Computed values

TiSiC2 [P3m1], +2% isotropic strain within the (0001) plane
functional: MACE-MPA-0+D3(BJ) (machine-learned potential)
energy relative to the unstrained cell: 10.98 meV/atom
mean in-plane stress, positive in tension: 7.237 GPa

Ba4BiAsSb2O12 [I4/mmm], +2% axial strain along [001] at fixed cross-section
functional: PET-MAD-S 1.6 (machine-learned potential)
energy relative to the unstrained cell: 2.934 meV/atom
uniaxial stress, positive in tension: 2.934 GPa

WTe2, sheet, -0.5% biaxial strain in its plane
functional: r²SCAN
energy relative to the unstrained cell: 0.687 meV/atom
mean in-plane stress, positive in tension: -0.564 N/m

MgHgZnTe3 [Imm2], +2% uniaxial strain along [010]
functional: PET-OMAD-S (machine-learned potential)
energy relative to the unstrained cell: 1.624 meV/atom
uniaxial stress, positive in tension: 0.838 GPa

CaB6 [Pm-3m], -2.25% axial strain along [001] at fixed cross-section
functional: r2SCAN+D3(BJ)
energy relative to the unstrained cell: 7.527 meV/atom
uniaxial stress, positive in tension: -10.82 GPa

SnSi2O6 [C2], -2% [100] uniaxial strain
functional: PET-OMAD-S (machine-learned potential)
energy relative to the unstrained cell: 0.654 meV/atom
uniaxial stress, positive in tension: -0.724 GPa

Cs4CdPb3Br12 [Im-3m], +2.4% isotropic strain within the (001) plane
functional: r²SCAN
energy relative to the unstrained cell: 6.850 meV/atom
mean in-plane stress, positive in tension: 1.147 GPa

LiMg2Mn3O8 [R3m], -1.2% isotropic strain within the (0001) plane
functional: CHGNet 0.3.0 (machine-learned potential)
energy relative to the unstrained cell: 1.619 meV/atom
mean in-plane stress, positive in tension: -2.070 GPa

ordered Ga0.75Al0.25As [Amm2], -4.5% [001] uniaxial strain
functional: PET-OMat-S+D3(BJ) (machine-learned potential)
energy relative to the unstrained cell: 9.479 meV/atom
uniaxial stress, positive in tension: -2.798 GPa

GaNbC2 [P63mc], +1.5% isotropic strain within the (11-20) plane
functional: WC
energy relative to the unstrained cell: 4.418 meV/atom
mean in-plane stress, positive in tension: 3.580 GPa

FeTi2S4 [C2/m], +1% isotropic strain within the (001) plane
functional: LDA
energy relative to the unstrained cell: 2.510 meV/atom
mean in-plane stress, positive in tension: 2.792 GPa

LiBSe2 [P3m1], +3% isotropic strain within the (0001) plane
functional: revPBE+D3(BJ)
energy relative to the unstrained cell: 13.83 meV/atom
mean in-plane stress, positive in tension: 3.994 GPa

cotunnite (PbCl2) [Pnma], +0.8% uniaxial strain along [100]
functional: SevenNet-l3i5 (machine-learned potential)
energy relative to the unstrained cell: 0.108 meV/atom
uniaxial stress, positive in tension: 0.157 GPa

Pb2TiNbO6 [P4/mmm], -3% [110] uniaxial strain
functional: PW91
remark: doubtful
energy relative to the unstrained cell: 6.318 meV/atom

Ba2HgFeS4 [P4/mmm], +1% biaxial strain parallel to (110), zero out-of-plane strain
functional: SevenNet-l3i5 (machine-learned potential)
energy relative to the unstrained cell: 1.736 meV/atom
mean in-plane stress, positive in tension: 0.914 GPa

GeSiN2O [Cc], +1% isotropic strain within the (001) plane
functional: PBEsol
energy relative to the unstrained cell: 1.910 meV/atom
mean in-plane stress, positive in tension: 2.488 GPa

NaCl-type LiBr, +1.8% shear, axes [001] and [110]
functional: PBE
energy relative to the unstrained cell: 0.406 meV/atom
shear stress: 0.346 GPa

zabuyelite (Li2CO3) [C2/c], -2.25% biaxial strain parallel to (100), zero out-of-plane strain
functional: PBE+D4
energy relative to the unstrained cell: 4.413 meV/atom
mean in-plane stress, positive in tension: -3.041 GPa

SnPbSi2Ge4 [I-4], -1% biaxial strain in the (001) plane
functional: LDA
energy relative to the unstrained cell: 1.841 meV/atom
mean in-plane stress, positive in tension: -1.254 GPa

SnGeSi2O8 [P2/m], +2.4% isotropic strain within the (001) plane
functional: MACE-MPA-0+D3(BJ) (machine-learned potential)
energy relative to the unstrained cell: 13.02 meV/atom
mean in-plane stress, positive in tension: 9.231 GPa

GeSi5N8 [I-4], +2% biaxial strain in the (110) plane
functional: PBEsol
energy relative to the unstrained cell: 12.42 meV/atom
mean in-plane stress, positive in tension: 9.971 GPa

YLuSi2O7 [C2], +2.25% [010] uniaxial strain
functional: PBE
energy relative to the unstrained cell: 2.356 meV/atom
uniaxial stress, positive in tension: 2.620 GPa

Sc2Au2O3Se3 [C2], +1% [100] uniaxial strain
functional: PBEsol
energy relative to the unstrained cell: 0.737 meV/atom
uniaxial stress, positive in tension: 1.345 GPa

ordered Si0.5Ge0.5 [Pm], -1.6% [010] uniaxial strain
functional: Tersoff (force field)
energy relative to the unstrained cell: 2.398 meV/atom
uniaxial stress, positive in tension: -2.257 GPa

ordered In0.5Ga0.5N [Pmn21], +2% [010] uniaxial strain
functional: MACE-MPA-0 (machine-learned potential)
energy relative to the unstrained cell: 3.295 meV/atom
uniaxial stress, positive in tension: 3.897 GPa

Sr3Ru2O7 [I4/mmm], -2.25% isotropic strain within the (100) plane
functional: PET-OMat-S (machine-learned potential)
energy relative to the unstrained cell: 11.19 meV/atom
mean in-plane stress, positive in tension: -6.181 GPa

tetragonal BaTiO3, +2% isotropic strain within the (110) plane
functional: MACE-MPA-0+D3(BJ) (machine-learned potential)
energy relative to the unstrained cell: 8.423 meV/atom
mean in-plane stress, positive in tension: 4.907 GPa

AgCu4As3S4 [Pm], -0.75% biaxial strain in the (001) plane
functional: PET-MAD-S 1.6 (machine-learned potential)
energy relative to the unstrained cell: 0.637 meV/atom
mean in-plane stress, positive in tension: -0.707 GPa

TlInP2 [R3m], -1% isotropic strain within the (11-20) plane
functional: r²SCAN
energy relative to the unstrained cell: 1.982 meV/atom
mean in-plane stress, positive in tension: -1.211 GPa

ordered W0.25Mo0.75Se2 [P-6m2], +1.5% isotropic strain within the (0001) plane
functional: rev-vdW-DF2
energy relative to the unstrained cell: 5.775 meV/atom
mean in-plane stress, positive in tension: 3.057 GPa

beta-BeO, -1% isotropic strain within the (001) plane
functional: PET-OMat-S (machine-learned potential)
energy relative to the unstrained cell: 1.862 meV/atom
mean in-plane stress, positive in tension: -4.075 GPa

Na5InSe2S2 [P21], +0.5% uniaxial strain along [001]
functional: PET-MAD-S 1.6 (machine-learned potential)
energy relative to the unstrained cell: 0.038 meV/atom
uniaxial stress, positive in tension: 0.102 GPa